{"formula": "SrZnSb2", "sg": "I4/mmm", "xc": "PET-OMat-S (machine-learned potential)", "heat of formation [eV atom⁻¹]": -0.6}
{"formula": "HfZr3Ti2Ni2", "sg": "I4mm", "xc": "r2SCAN meta-GGA", "heat of formation [eV atom⁻¹]": -0.2}
{"formula": "V2Al3", "sg": "P4/m", "xc": "DFT-LDA", "remark": "doubtful: it includes the strain energy of another functional's geometry", "heat of formation [eV atom⁻¹]": -0.2}
{"formula": "Ga4PBi3", "sg": "P-43m", "xc": "r2SCAN meta-GGA", "heat of formation [eV atom⁻¹]": -0.1}
{"formula": "V5W4Ru", "sg": "P4/mmm", "xc": "BEEF-vdW", "remark": "doubtful: it includes the strain energy of another functional's geometry", "heat of formation [eV atom⁻¹]": -0.1}
{"formula": "ZrCu4Al", "sg": "F-43m", "xc": "r2SCAN meta-GGA", "heat of formation [eV atom⁻¹]": -0.2}
{"formula": "YHSe2", "sg": "P21/m", "xc": "DFT-LDA", "remark": "doubtful: it includes the strain energy of another functional's geometry", "heat of formation [eV atom⁻¹]": -1.2}
{"formula": "Mo2IrCo", "sg": "P4/mmm", "xc": "HSE06 hybrid DFT", "remark": "doubtful: it includes the strain energy of another functional's geometry", "heat of formation [eV atom⁻¹]": 0.1}
{"formula": "BeZn2Te2Se", "sg": "Cm", "xc": "PET-OMAD-S+D3(BJ) (machine-learned potential)", "heat of formation [eV atom⁻¹]": -0.4}
{"formula": "Y3Ir2In4", "sg": "P-6", "xc": "r2SCAN meta-GGA", "heat of formation [eV atom⁻¹]": -0.8}
{"formula": "Cu2ReCo3Si3", "sg": "Amm2", "xc": "DFT (PBEsol)", "remark": "doubtful: the cell isn't fully relaxed", "heat of formation [eV atom⁻¹]": -0.3}
{"formula": "La4Cu4As3P", "sg": "Imm2", "xc": "BEEF-vdW", "remark": "doubtful: it includes the strain energy of another functional's geometry", "heat of formation [eV atom⁻¹]": -0.9}
{"formula": "Hf4ZnGa", "sg": "P4/mcc", "xc": "rev-vdW-DF2", "remark": "doubtful: it includes the strain energy of another functional's geometry", "heat of formation [eV atom⁻¹]": -0.3}
{"formula": "CaMn4Ge6", "sg": "I-42m", "xc": "PET-OMat-S (machine-learned potential)", "heat of formation [eV atom⁻¹]": -0.2}
{"formula": "Y5CuIn4", "sg": "P4/mmm", "xc": "r2SCAN meta-GGA", "heat of formation [eV atom⁻¹]": -0.6}
{"formula": "Hf2TiSe6", "sg": "P-31m", "case": "2D form, number of layers: 1", "xc": "optB86b-vdW", "remark": "doubtful: it includes the strain energy of another functional's geometry", "heat of formation [eV atom⁻¹]": -1.2}
{"formula": "ZrTeS2", "sg": "Pm", "xc": "DFT-LDA", "heat of formation [eV atom⁻¹]": -1.2}
{"formula": "HfZrNb2N4", "sg": "P3m1", "xc": "r2SCAN meta-GGA", "heat of formation [eV atom⁻¹]": -1.6}
{"formula": "NbMoSe3Te", "sg": "Pmn21", "xc": "HSE06+D3(BJ)", "remark": "doubtful: it includes the strain energy of another functional's geometry", "heat of formation [eV atom⁻¹]": -0.7}
{"formula": "Sc5Fe", "sg": "C2/m", "xc": "HSE06 hybrid DFT", "remark": "doubtful: it includes the strain energy of another functional's geometry", "heat of formation [eV atom⁻¹]": 0.1}
{"formula": "Ge3Te4", "sg": "R-3m", "case": "2D form, number of layers: 1", "xc": "PET-OMat-S (machine-learned potential)", "remark": "doubtful: it includes the strain energy of another functional's geometry", "heat of formation [eV atom⁻¹]": 0.0}
{"formula": "PdAu3In", "sg": "Cmcm", "xc": "MACE-MPA-0 (machine-learned potential)", "heat of formation [eV atom⁻¹]": -0.2}
{"formula": "OsHBr2Cl4", "sg": "C2/m", "xc": "rev-vdW-DF2", "heat of formation [eV atom⁻¹]": -0.5}
{"formula": "Co2Ni2Ge3Si5", "sg": "Cm", "xc": "DFT (PBEsol)", "heat of formation [eV atom⁻¹]": -0.4}